{"compound": "benitoite-type BaSi4O9", "method": "r2SCAN meta-GGA", "energy separation between the two highest valence bands [eV]": 0.11}